PBEsol run on SrTlO6I (P312) finished: ΔE_f = -1.20 eV per atom
PET-OMat-S (machine-learned potential) run on Cu₂Ge₄TiW (P4mm, tetragonal) finished: ΔE_f = -0.08 eV per atom
MACE-MPA-0 (machine-learned potential) run on Co4NiAu (P4/mmm) finished: ΔE_f = 0.13 eV per atom
MS-PBEl run on CsNaK2I4 (P2/m) finished: ΔE_f = -1.53 eV per atom
PET-OMat-S (machine-learned potential) run on Li₂PRbS₂Se₂ (Fmm2, orthorhombic) finished: ΔE_f = -0.89 eV per atom
LDA run on C₃Ta₄Ti₂ (P31m, trigonal) (remark: doubtful: it includes the strain energy of another functional's geometry) finished: ΔE_f = -0.67 eV per atom
rVV10 run on BrHISc (R3m, rhombohedral) finished: ΔE_f = -1.39 eV per atom
HSE06 run on HfZr3Pt2 (P4mm) finished: ΔE_f = -0.82 eV per atom
r2SCAN+rVV10 run on W3Se4Te2 (P-3m1) finished: ΔE_f = -0.17 eV per atom
HSE06 run on GeMo₂Si₃ (P4mm, tetragonal) finished: ΔE_f = -0.45 eV per atom
HSE06 run on Ga2AlBP4 (P3m1) finished: ΔE_f = -0.34 eV per atom
PET-MAD-S 1.6+D3(BJ) (machine-learned potential) run on AsNaSn (P6₃mc, hexagonal) finished: ΔE_f = -0.43 eV per atom
PBEsol run on Al₂Ga₂LaY (P3̄m1, trigonal) finished: ΔE_f = -0.60 eV per atom
rev-vdW-DF2 run on Ba2Ir2CoRhB4 (C222) finished: ΔE_f = -0.45 eV per atom
RPA@r2SCAN run on AuTa₄ (I4/m, tetragonal) finished: ΔE_f = 0.00 eV per atom
PBEsol run on AgAu₅NbS₈Ta (P4̄m2, tetragonal) finished: ΔE_f = -0.38 eV per atom
PBEsol+D3 run on AgAu₂BaZn₂ (P3̄m1, trigonal) finished: ΔE_f = -0.40 eV per atom
HSE06 run on CuNV₂Zr (P4/mmm, tetragonal) finished: ΔE_f = -0.59 eV per atom
PET-MAD-S 1.6 (machine-learned potential) run on Hg4S3Se (P3m1) finished: ΔE_f = -0.23 eV per atom
optB86b-vdW run on CGa₂O (R3̄m, rhombohedral) (remark: doubtful: it includes the strain energy of another functional's geometry) finished: ΔE_f = -0.45 eV per atom
LDA run on CdGeLi₂Se₂Te₂ (Fmm2, orthorhombic) (remark: doubtful: it includes the strain energy of another functional's geometry) finished: ΔE_f = -0.57 eV per atom
rev-vdW-DF2 run on AsBrSe (P3m1, trigonal) finished: ΔE_f = -0.41 eV per atom
LDA run on CuMgPtSb (F-43m) finished: ΔE_f = -0.28 eV per atom
HSE06 run on B20 ReSi (remark: doubtful: it includes the strain energy of another functional's geometry) finished: ΔE_f = -0.36 eV per atom; vs lab value: formation enthalpy -52.9 kJ/mol (298 K)